{"compound": "8-formula-unit perovskite SrTiO3 cell containing 2 Ta in place of Ti and 1 vacant Sr site", "system": "most stable configuration found, fully relaxed, P2 symmetry, pseudocubic a ≤ b ≤ c, clamped single-domain values at 0 K", "method": "DFT (LDA)", "remark": "the same calculation in r2SCAN+rVV10 missed its lab check; the cell is polar, so this may be a frozen ferroelectric's response; omits the quantum motion that keeps real SrTiO3 non-polar", "orientationally averaged static dielectric constant": 134, "static relative permittivity along the a axis": 163, "static permittivity εb": 182, "zero-frequency relative permittivity for E ∥ c": 57.8}
{"compound": "Pca2₁ HfO2 with 3.12% Ca on cation sites, compensated by vacancies on 1.56% of O sites", "system": "cell and ions relaxed to zero stress, single Hf31CaO63 SQS cell", "method": "r²SCAN+rVV10", "average clamped static dielectric constant": 20.8, "ε11^S (static, a = long axis)": 18.7, "strain-clamped static dielectric constant εbb": 22.1, "ε33^S (static, polar axis c)": 21.8}
{"compound": "(Al, Ta)-codoped t-HfO2 (P42/nmc) with dopants on 12.5% and 12.5% of cation sites, respectively", "system": "cell and ions relaxed to zero stress, single Hf24Al4Ta4O64 SQS cell", "method": "DFT-r2SCAN", "remark": "the same calculation in r2SCAN+rVV10 missed its lab check; the tetragonal cell is distorted, and is tetragonal only on average", "average clamped static dielectric constant": 24.8, "ε_min^S (static, smallest principal value)": 16.3, "ε2^S (static, ε1^S ≤ ε2^S ≤ ε3^S, principal values)": 23.0, "greatest principal value of the static relative permittivity tensor at zero strain change": 35.0}
{"compound": "tetragonal (P42/nmc) Hf0.5Zr0.5O2 with Sc on 3.12% of the cation sites and Ta on 3.12% of the cation sites", "system": "stress-free, one quasi-random Hf15Zr15ScTaO64 cell", "method": "r²SCAN+rVV10", "remark": "this method missed its lab check; functionals disagree widely", "average clamped static dielectric constant": 98.4, "ε_min^S (static, smallest principal value)": 17.9, "ε2^S (static, ε1^S ≤ ε2^S ≤ ε3^S, principal values)": 107.6, "greatest principal value of the static relative permittivity tensor at zero strain change": 169.8}
{"compound": "Ruddlesden-Popper phase Sr2TiO4", "system": "film orientation: (001), biaxial strain: 0%, SG: I4/mmm, axes: ideal RP cell, a ≤ b, T: 0 K, single domain, constant strain", "method": "r²SCAN+rVV10 with PBEsol's Born charges and ε∞", "remark": "this method missed its lab check", "orientationally averaged static dielectric constant": 53.1, "zero-frequency dielectric constant for E ⊥ film plane": 18.9, "static relative permittivity along the a axis": 70.2, "static permittivity εb": 70.2, "zero-frequency relative permittivity for E ∥ c": 18.9}
{"compound": "polar orthorhombic (Pca21) ZrO2 with Gd on 6.25% of the cation sites and compensating vacancies on 1.56% of the O sites", "system": "(001) film at 0% biaxial strain, one quasi-random Zr30Gd2O63 cell", "method": "DFT (LDA)", "remark": "not checked against measurements", "average clamped static dielectric constant": 27.5, "out-of-plane static dielectric constant at fixed strain": 34.1, "mean high-frequency relative permittivity": 5.41, "ε11^S (static, a = long axis)": 21.2, "strain-clamped static dielectric constant εbb": 27.2, "ε33^S (static, polar axis c)": 34.1}
{"compound": "tetragonal (P42/nmc) HfO2 with Sn on 6.25% of the cation sites", "system": "clamped to the polar phase's (111) plane at 0% biaxial strain, in its own lowest orientation, one quasi-random Hf30Sn2O64 cell", "method": "r²SCAN+rVV10", "remark": "this method missed its lab check; the tetragonal cell is distorted, and is tetragonal only on average", "average clamped static dielectric constant": 56.4, "static κ normal to the film at fixed strain, fourfold axis about 55° off the film normal": 60.2, "ε_min^S (static, smallest principal value)": 17.1, "ε2^S (static, ε1^S ≤ ε2^S ≤ ε3^S, principal values)": 71.3, "greatest principal value of the static relative permittivity tensor at zero strain change": 80.7}
{"compound": "Pca2₁ HfO2 with 3.12% Ni on cation sites, compensated by vacancies on 1.56% of O sites", "system": "cell and ions relaxed to zero stress, single Hf31NiO63 SQS cell", "method": "DFT-HSE06", "average clamped static dielectric constant": 20.5, "ε11^S (static, a = long axis)": 18.2, "strain-clamped static dielectric constant εbb": 21.8, "ε33^S (static, polar axis c)": 21.4}